DFT results

When TiCl4/freestanding 1L-MoS2 with V_S in the top S plane at a concentration of 1 per 16 sites of that plane (not dissociated, surface concentration 0.72E14 cm-2) is calculated with r²SCAN+rVV10, the surface deformation energy is 0.00 eV, the deformation energy of the adsorbate is 0.00 eV, the interaction energy of the strained adsorbate and surface in the distortion/interaction analysis is -0.48 eV, the non-local van der Waals contribution to the adsorption energy is -0.35 eV, the ΔE_ZPE on adsorption is 0.01 eV and the largest harmonic wavenumber of the adsorbed species is 499 cm⁻¹.